Computed values

compound; symmetry; system; functional; remark; result
CdMgTe2; Pmc21, orthorhombic; -; r2SCAN+rVV10; -; "Mg–Te nearest-neighbor distance 2.78 Å; Cd–Te nearest-neighbor distance 2.82 Å"
PtGeSeS2; C2/m; (100) surface, ending in S over PtS, from the bulk band edges; hybrid DFT (HSE06); -; VBM depth below vacuum 6.2 eV
Al2MgSiN4; I-42m, tetragonal; point defect v_N; r2SCAN with HSE06 band edges; -; "trap level E_t − E_v (3+/2+) 0.65 eV; trap depth E_c − E_t (3+/2+) 3.83 eV; trap level E_t − E_v (2+/+) 1.05 eV; trap depth E_c − E_t (2+/+) 3.43 eV; trap level E_t − E_v (+/0) 3.95 eV; donor ionization energy (+/0) 0.54 eV"
AgBaSF; P4/nmm, tetragonal; point defect v_S, growth conditions giving the lowest defect formation energy; r2SCAN with HSE06 band edges; further charges may be stable; defect formation energy E^f for a mid-gap Fermi level 1.74 eV
bcc iron (110); Im-3m, cubic; Fe-terminated, with Fe beneath; DFT (r2SCAN); -; direction-averaged surface stress (tensile positive) 1.7 N/m
ZnHf2 (101); I4/mmm, tetragonal; Zn-terminated, with Hf beneath; DFT (r2SCAN); -; WF 4.1 eV
HfY3N4 (010); Cmmm, orthorhombic; N-terminated, with 2 Y beneath; DFT (r2SCAN); -; WF 1.4 eV
Cd3MgTe4 (102); I-42m, tetragonal; Cd3MgTe4-terminated, with Cd3MgTe4 beneath; r2SCAN+rVV10; -; "Te surface-atom displacement along the outward normal, referenced to the slab center 0.23 Å; Cd surface-atom displacement along the outward normal, referenced to the slab center -0.59 Å; Mg surface-atom displacement along the outward normal, referenced to the slab center -0.55 Å"
aragonite CaCO3; Pnma; O vacancy, site 8d at 0.09 0.03 0.82; DD-RSH-CAM; -; "trap level E_t − E_v (2+/+) 3.66 eV; trap depth E_c − E_t (2+/+) 5.40 eV; trap level E_t − E_v (+/0) 4.37 eV; donor ionization energy (+/0) 4.68 eV; acceptor ionization energy (0/−) 6.80 eV; trap depth E_c − E_t (0/−) 2.26 eV"
Ge2ON2; Cmc21, orthorhombic; point defect v_Ge; r2SCAN with HSE06 band edges; further charges may be stable; "trap level E_t − E_v (2+/+) 1.18 eV; trap depth E_c − E_t (2+/+) 3.25 eV; trap level E_t − E_v (+/0) 1.52 eV; donor ionization energy (+/0) 2.91 eV; trap level E_t − E_v (0/2−) 3.32 eV; trap depth E_c − E_t (0/2−) 1.12 eV"
Ga2SrAs2; P2/m, monoclinic; point defect H_i; r2SCAN with HSE06 band edges; -; "trap level E_t − E_v (+/−) 0.20 eV; trap depth E_c − E_t (+/−) 0.62 eV"
Cd2OS; I-42d, tetragonal; point defect v_S⁰, in the sulfur-rich limit; DFT (r2SCAN); -; ΔM_net 0.0 Bohr magnetons
YbCsS2 (10-14); R-3m, rhombohedral; S-terminated, with CsYb beneath; r2SCAN+rVV10; -; S surface-atom displacement along the outward normal, referenced to the slab center -0.01 Å
MgCaSrSbAs; Cmc21, orthorhombic; point defect Al_Mg; r2SCAN+rVV10 with HSE06 band edges; -; "trap level E_t − E_v (+/0) 1.54 eV; donor ionization energy (+/0) 0.02 eV"
CdHg2S3 (33-1); Cc, monoclinic; CdHg2S3-terminated, with CdHg2S3 beneath, from the bulk band edges; r2SCAN+rVV10; -; VBM depth below vacuum 6.0 eV
V0.733Nb0.267B; Cmcm, orthorhombic; randomly mixed alloy; DFT (r2SCAN); -; "mixing energy 56.4 meV per atom; Ω (regular solution model) 0.577 eV per shared site; crystal density 6.25 g/cm^3; volume expansion relative to Vegard's rule 1.1 %"
AuKS5 (100); Ibam, orthorhombic; terminated by 4 S, with S beneath; DFT (r2SCAN); -; direction-averaged surface stress (tensile positive) 0.1 N/m
alpha-quartz silica; P3221, trigonal; H_i–Zr_Si pair; PBE0; -; "association energy (Zr_Si⁰ + H_i⁺ -> (Zr_Si–H_i)⁺, energy cost of separating the pair) 0.35 eV; association energy (Zr_Si⁰ + H_i⁻ -> (Zr_Si–H_i)⁻, energy cost of separating the pair) 0.78 eV"
Rh5SrAs2 (100); Immm, orthorhombic; Rh5SrAs2-terminated, with Rh5SrAs2 beneath; DFT (r2SCAN); -; WF 4.1 eV
Sn2CdBeAs4; I-4, tetragonal; point defect Cd_Sn, Wyckoff position 2b at (0, 0, 0.5), most favourable chemical potential limit for the defect; r2SCAN+rVV10 with HSE06 band edges; further charges may be stable; defect formation energy E^f for a mid-gap Fermi level 0.64 eV
SrNiSe2O8 (11-212); R-3, rhombohedral; terminated by O (out of SrNiSe2O6), with O, SrNiSe2O5 (out of SrNiSe2O6) and O beneath, from the bulk band edges; hybrid DFT (HSE06); -; VBM depth below vacuum 9.0 eV
alpha-tin monoxide; P4/nmm, tetragonal; dilute-limit W incorporation; r2SCAN+rVV10; it replaces Sn; "heat of solution ΔH_sol at the solubility limit 3.76 eV; ΔV -8.6 Å³ per solute atom; impurity moment μ_imp 0.5 Bohr magnetons; strongest solute–vacancy binding energy among neighboring sites 2.16 eV"
rhombohedral tungsten disulfide; -; point defect O_S, 3a position (0, 0, 0.25), optimal growth conditions for forming this defect; r2SCAN+rVV10 with HSE06 band edges; -; defect formation energy E^f for a mid-gap Fermi level 0.45 eV
AgMoO6P; P21/c, monoclinic; point defect F_O, Wyckoff 4e, x = 0.04, y = 0.16, z = 0.76; r2SCAN with HSE06 band edges; -; "trap level E_t − E_v (+/0) 2.04 eV; donor ionization energy (+/0) 1.32 eV"
FeMnB2 (100); P21/m, monoclinic; FeB-terminated, with MnB beneath; DFT (r2SCAN); -; "magnetic moment within the atomic spheres of the uppermost Fe atoms 2.26 Bohr magnetons; magnetic moment within the atomic spheres of the uppermost Mn atoms 2.59 Bohr magnetons"
InPtHo (10-10); P-62m, hexagonal; Ho-terminated, with Pt beneath; DFT (r2SCAN); -; WF 3.6 eV
LiNb3O8 (lithium triniobate); Cmcm, orthorhombic; point defect H_i; DD-RSH-CAM; further charges may be stable; "trap level E_t − E_v (+/0) 5.00 eV; donor ionization energy (+/0) 0.75 eV"
ZrMg6O8; Fm-3m, cubic; point defect Dy_Zr; hybrid DFT (HSE06); "further charges may be stable; The perfect crystal gains by a distortion that a defect or a carrier set off in another calculation, so it is probably unstable at 0 K, and these numbers are for the undistorted form; 4f levels left out"; "acceptor ionization energy (0/−) 1.10 eV; trap depth E_c − E_t (0/−) 5.12 eV"
ZnHgMg2S4; I-42m, tetragonal; point defect Al_Mg; r2SCAN with HSE06 band edges; further charges may be stable; "number of unpaired electrons in the +1 charge state 0.00; number of unpaired electrons in the 0 charge state 1"
CrNb2Se4; C2/m; (100) surface, ending in half a plane of Cr over Se; DFT (r2SCAN); -; WF 3.8 eV
Ba2TiO4 (barium orthotitanate); P21/c, monoclinic; point defect La_Ba, Wyckoff 4e, x = 0.03, y = -0.0, z = 0.3; hybrid DFT (HSE06); -; "trap level E_t − E_v (+/0) 5.09 eV; donor ionization energy (+/0) 0.68 eV"
zinc-blende CdS; F-43m; Ag on Cd's site; r2SCAN with HSE06 band edges; further charges may be stable; "number of unpaired electrons in the 0 charge state 1; number of unpaired electrons in the -1 charge state 0.00"